Calculated properties

bixbyite indium oxide [Ia-3, #206], interstitial F complexed with In-site Zr, charge +1, spin 1/2, on the In site with 6 O at a mean 2.19 Å, about C1 symmetry, nucleus: In with 6 O at 2.11 to 2.24 Å, 4.62 Å from the atom with the most spin / r²SCAN on HSE06 geometries (remark: a lower, rearranged state exists) / quadrupole coupling eQVzz/h of ¹¹⁵In: 99.6 MHz / net spin on the atom (in its Voronoi cell): 0.001 electrons
4H-silicon carbide, Si-site Ti complexed with Si-site Sc, 4H polytype, charge 0, spin 1/2, on the quasi-cubic site of Si and the quasi-cubic site of Si, about C1 symmetry, nucleus: Si with 4 C at 1.86 to 1.88 Å, 1.86 Å from the atom with the most spin, mean of 2 alike / r²SCAN on HSE06 geometries (remark: the isotropic part lacks core polarization) / isotropic ²⁹Si hyperfine coupling a: 25.5 MHz / axial ²⁹Si hyperfine coupling b (A∥ = a + 2b): 0.60 MHz
clean monoclinic HfO2(-111) slab, Si atom (in Cl3Si; bonded to 3 Cl, and to O of the surface) of the adsorbed product of the step SiCl4 → SiCl3* + Cl*, coverage 0.76 per nm² / HSE06 ΔSCF on r²SCAN+rVV10 geometries (remark: its lab check passed, but had no case like this; the product may have lower forms) / core-level Si 2p3/2 binding energy (from the vacuum level of the adsorbate-free surface, calibrated to one measured line): 108.91 eV
gaseous Hf(NMe2)3(O2CH), name: tris(dimethylamido)(formato)hafnium / binary-encounter-Bethe (BEB) theory on G0W0 levels//ωB97X-D3(BJ) (remark: not checked against measurements) / total electron-impact ionization cross section at 70 eV: 36.2 Å² / total electron-impact ionization cross section at 100 eV: 35.4 Å² / total electron-impact ionization cross section at 200 eV: 28.4 Å² / total electron-impact ionization cross section at 500 eV: 16.8 Å² / total electron-impact ionization cross section at 1000 eV: 10.2 Å²
a-GaZnO (Ga:Zn = 2:1), O atom (bonded to 2 Ga and 1 Zn; 3.29 Å from the defect) at an O vacancy holding one H (charge +1; as H on metal; the missing O was bonded to 2 Ga and 2 Zn; nearest metals Ga at 2.2 Å, Zn at 2.4 Å, Ga at 2.4 Å, Zn at 2.6 Å and Ga at 3.5 Å) / HSE06 on r²SCAN geometries (remark: such values missed their lab check; a learned potential made the glass) / quadrupole coupling C_Q of ¹⁷O: 4.46 MHz
amorphous GeS2, one H2O molecule, at one cell's lowest site, centred 1.95 Å from the nearest atom of the undisturbed glass, closest contact O to Ge 1.94 Å, at rest / r²SCAN+rVV10 (remark: a learned potential made the glass; bonds of the glass change) / harmonic wavenumber of the guest with the glass held still (highest mode): 2910 cm-1 / harmonic wavenumber of the guest with the glass held still (2nd highest mode): 2750 cm-1 / harmonic wavenumber of the guest with the glass held still (3rd highest mode): 1480 cm-1 / harmonic wavenumber of the guest with the glass held still (4th highest mode): 980 cm-1 / harmonic wavenumber of the guest with the glass held still (5th highest mode): 880 cm-1 / harmonic wavenumber of the guest with the glass held still (6th highest mode): 610 cm-1
rutile (titanium dioxide), Ti-site Ru, net spin 1 μB at charge -1 and 0 μB at charge -2 / HISS (remark: depends on the cell's size) / mass-weighted displacement ΔQ between the charge states (-1/-2): 1.04 amu^½ Å / largest displacement of an atom between the charge states (-1/-2): 0.06 Å
a-InZnO (In:Zn = 1:3), O atom (bonded to 4 Zn; 3.37 Å from the defect) at an O vacancy holding one H (charge -1; as H on metal; the missing O was bonded to 2 In and 2 Zn; nearest metals Zn at 2.1 Å, In at 2.2 Å, In at 2.3 Å, Zn at 2.8 Å and Zn at 3.0 Å) / LAK on r²SCAN geometries (remark: such values missed their lab check; a learned potential made the glass; it may ionize in a larger cell; metals trap two of the electrons, and in HSE06 such forms are almost never as stable as charge +1; the sign means little, as η is near 1) / quadrupole coupling C_Q of ¹⁷O: 1.10 MHz
tetragonal germanium dioxide, O vacancy complexed with Ge-site Ga, in its lowest form at each charge / HSE (remark: not checked against measurements) / relaxation volume (charge +1, Fermi level at the valence band top): 4.1 Å³ / relaxation volume (charge +1, Fermi level at the conduction band bottom): 12.5 Å³ / slope of the formation energy with tensile biaxial strain in the (001) plane (charge +1, Fermi level at the valence band top): -62 meV/% / slope of the formation energy with tensile strain under uniaxial stress along [100] (charge +1, Fermi level at the valence band top): -17 meV/%
the reaction Hf(N(CH3)2)3(NH2)(Cp)* → Hf(N(CH3)2)3(Cp)* + NH2* on Hf/N-terminated HfN(100) / r²SCAN+rVV10//rev-vdW-DF2 (remark: the same calculation in rev-vdW-DF2 missed its lab check; only an estimate, as no saddle converged) / activation barrier from the adsorbed reactant: 0.95 eV
silicon carbodiimide nitride [Aea2, #41], Si-site Ir / r²SCAN / Bader charge of the Ir atom (defect charge +2): 1.61 e / Bader charge of the Ir atom (defect charge +1): 1.51 e / Bader charge of the Ir atom (defect charge 0): 1.36 e / Bader charge of the Ir atom (defect charge -1): 1.14 e / Bader charge of the Ir atom (defect charge -2): 0.91 e / Bader charge of the Ir atom (defect charge -3): 0.66 e
dissociation N2O* → NO* + N* on the Mo(110) surface precovered with 1.1 toluene molecules per nm², 1.75 nm² cell / rev-vdW-DF2 (remark: this method missed its lab check on clean surfaces' barriers; an adsorbed state may be short-lived; it may split as it lands; the top lies below the separated reactants or products) / activation barrier from the adsorbed reactant: -0.06 eV
Nb [Im-3m], free-standing 0.7 nm thick (110) film, 3 atomic layers, with 6.4 O atoms/nm² adsorbed in an ordered layer on the top face / RPBE on rescaled r²SCAN geometries (remark: this method missed its lab check on elements' work functions) / work function (mean of the top and bottom faces): 4.51 eV
amorphous oxide with a metal composition of In:Ga:Zn = 3:2:1, O atom (neighbours Ga at 1.86 Å (which has 4 O), Ga at 2.02 Å (5 O), In at 2.12 Å (6 O), In at 2.18 Å (6 O)), defect-free, quenched sample 5 / r²SCAN ΔSCF (remark: not checked against measurements; a learned potential made the glass) / core-level O 1s binding-energy shift (relative to its element's mean in the defect-free film): 0.40 eV
HfZrO4 [Pc], La on Hf's site next to a vacancy of O, polar orthorhombic phase, Hf and Zr in alternate (001) planes, charge +1, on the O site with 2 Hf at 2.04 to 2.13 Å and 1 Zr at 2.17 Å, atom: Hf with 6 O at 1.99 to 2.23 Å, 2.4 Å from the defect / r²SCAN / Bader charge of Hf (ground state): 2.60 e / change in the Bader charge of Hf (from the perfect crystal): -0.06 e
zirconium carbide [Fm-3m, #225], interstitial B, most stable site, B next to 3 C and 1 Zr / r²SCAN (remark: rough, from a coarse k-mesh) / relaxation volume: 7.7 Å³